Calculated properties

HfZrO4 in Cmmm, Na on Hf's site by HSE06 hybrid DFT -> off-center distance of the Na dopant, charge state +1 0.28 angstrom
dissociation of adsorbed MoOI₃ into MoI₃* and O* on Si-terminated Mo₅Si₃(110) by r2SCAN+rVV10//rev-vdW-DF2 (remark: the same calculation in rev-vdW-DF2 missed its lab check) -> forward barrier Ea,fwd, referenced to the adsorbed reactant 0.18 eV
Si–Si bond rupture in aqueous medium with HF₂⁻ as the etching species (silicon represented by the cluster Si(SiH₃)F₂–SiH₃), extra explicit waters: 4, etchant: 1 M, mechanism: associative by LC-ωPBE-D3(BJ)/SMD//B3LYP-D4 (remark: this method missed its lab check; the change with temperature is unreliable) -> lg(k/s⁻¹) per bond from Eyring theory at 80 °C and c(etchant) = 1 mol/L 0.6
aqueous cleavage of the Si-H bond of Si-H on the dimer of a nine-atom cage cut from Si(100) and capped with H (a cluster model of silicon) by HF2⁻ with NH4⁺, 3 additional explicit water molecules, 1 M preassociated etchant, associative pathway by ωB97M-V/C-PCM//B3LYP-D4 (remark: this method missed its lab check) -> Gibbs free energy barrier at 25 °C (largest rise from the reactants or any preceding minimum) 121.8 kJ mol⁻¹, log10 of the reaction rate per bond in 1/s from the Eyring equation at 25 °C with the preassociated etchant complex at 1 M -8.6
zircon-type ZrSiO₄, complex of an Y-on-Zr substitution and a F-on-O substitution, charge 0, atom: O with 1 Si at 1.61 Å, 1 Zr at 2.20 Å and 1 Y at 2.22 Å, 2.2 Å from the defect by r2SCAN ΔSCF (remark: such values missed their lab check) -> change in oxygen 1s binding energy from its perfect-crystal value -0.33 eV, initial-state contribution to the O 1s core-level shift relative to the perfect crystal -0.45 eV, final-state relaxation contribution to the O 1s BE shift from the perfect-lattice value 0.12 eV
A-lanthanum oxide, complex of an O vacancy and a Sr-on-La substitution, charge 0, spin 1/2, on the O site with 6 La at a mean 2.73 Å, about Cs symmetry, nucleus: La with 6 O at 2.30 to 2.76 Å, 3.93 Å from the atom with the most spin, mean of 2 alike by r2SCAN on HSE06 geometries -> N↑ − N↓ in the atom's Voronoi cell 0.130 electrons
tantalum diboride in P6/mmm, C trapped at a vacancy of B, C in 3-fold B coordination by r2SCAN meta-GGA (remark: the real crystal is probably full of vacancies, unlike this ideal one) -> lowest of the three local vibrational mode energies of C (host atoms fixed) 40 meV, ħω_2 of C in the frozen host (ω1 ≤ ω2 ≤ ω3) 69 meV, ħω_max of the three C modes (fixed host) 69 meV
amorphous In-Ga oxide (In:Ga = 2:1), O atom (bonded to 3 In; 3.04 Å from the defect) at an O vacancy holding one H (charge -1; as H on metal; the missing O was bonded to 1 In and 2 Ga; nearest metals In at 1.5 Å, Ga at 2.1 Å, Ga at 2.1 Å, In at 3.2 Å and Ga at 3.4 Å) by LAK on r2SCAN geometries (remark: such values missed their lab check; a learned potential made the glass; the structure isn't a minimum in HSE06; it may ionize in a larger cell; metals trap two of the electrons, and in HSE06 such forms are almost never as stable as charge +1) -> ¹⁷O quadrupolar coupling constant C_Q 4.20 MHz
Si(100)-(2×1), with one H on each dimer atom, etch step (*Si)2(*SiH)Si(OCH3) + HCl(g) → (*Si)2SiCl(OCH3) + *SiH2 (HCl breaking the Si-Si dimer bond), 1.18 nm² cell by HSE06-D3(BJ)//r2SCAN+rVV10 (remark: not checked against measurements) -> energy of adsorption before reaction (negative = favourable) -0.38 eV, E_rxn (product minus isolated reactants) -0.99 eV
amorphous In-Zn mixed oxide with a molar In-to-Zn ratio of 1:1, In atom (bonded to 5 O; to 6 O without the defect; 2.68 Å from the defect) at an O vacancy (charge +2; the missing O was bonded to 3 In and 1 Zn; nearest metals Zn at 1.8 Å, In at 2.5 Å, In at 2.7 Å, In at 2.7 Å and Zn at 3.0 Å) by HSE06 on r2SCAN geometries (remark: such values missed their lab check, which had only other elements; a learned potential made the glass; includes a lasting rearrangement of the glass) -> indium-115 quadrupolar coupling C_Q -201 MHz
amorphous multicomponent oxide with In, Ga and Zn cations in a mole ratio of 5:1:6, O atom (bonded to 3 In and 1 Ga; 3.33 Å from the defect) at interstitial H (charge -1; as a hydroxyl; nearest metals Zn at 2.5 Å, Zn at 2.6 Å, Ga at 2.6 Å, Zn at 2.7 Å and Zn at 3.0 Å) by r2SCAN meta-GGA (remark: not checked against measurements; a learned potential made the glass; it may ionize in a larger cell; metals trap two of the electrons, and in HSE06 such forms are almost never as stable as charge +1; includes a lasting rearrangement of the glass; without the cell's charged background, about 0.2 eV higher per unit of positive charge; with the core hole its sign may differ) -> initial-state O 1s core-level shift (CLS) from the mean O binding energy in the defect-free film -0.34 eV, O 1s binding energy shift in the initial-state approximation, relative to the same atom without the defect 0.12 eV
W(110) slab with a p(2×1) array of O adatoms in threefold-coordinated hollows (½ monolayer), surface W atom (bonded to O and 10 W, and to F of the adsorbate; 1.2 Å below the adsorbate-free surface's top heavy atom; one of 3 alike) beside reacted MoF6 (split into F5Mo (on O and W) and F (on W)), coverage = 0.88/nm2 by RPBE ΔSCF on r2SCAN+rVV10 geometries (remark: its lab check passed, but had no case like this; other products may be lower) -> EB(W 4f7/2) (EF = 0, calibrated to one experimental line) 31.73 eV, W 4f7/2 relative binding energy (substrate line set to zero) 0.34 eV
CH₃ adsorbed at 0.7 iPr-DAD nm⁻² precoverage on the Si-terminated CoSi₂(111) surface, 1.49 nm² cell, iPr-dad: 1,4-diisopropyl-1,4-diazabutadiene by rev-vdW-DF2 -> nearest surface Si distance from adsorbate C 1.91 angstrom, C–H bond distance in the adsorbate 1.10 angstrom
gas-phase dissociation Cr(CO)4(SMe2) → Cr(CO)3(SMe2) + CO by B2GP-PLYP-D3(BJ)//ωB97X-D3(BJ) (remark: not checked against measurements) -> D_0 1.92 eV
V_O defect in amorphous In₂O₃, sample mean by HISS (remark: a learned potential made the glass; not checked against measurements; some of its traps are shallow in r2SCAN, and may ionise in a larger cell) -> energy separation EC − ET for the +2/0 transition between the lowest-energy sites of the two charge states -0.43 eV
diffusion of the pair of substitutional S and a vacancy on Si sites along the coincidence interface of Si-terminated NiSi2(111) with O-terminated α-quartz SiO2(0001), matched at 7:4 surface cells, rotated by 19.1°, SiO2 strained by 2.4% and 2.4% by RPBE (remark: the same calculation in r2SCAN missed its lab check; an idealized interface; metastable, as the host can rebuild around the defect) -> segregation energy relative to the same defect in bulk NiSi₂ (negative = favourable) -1.26 eV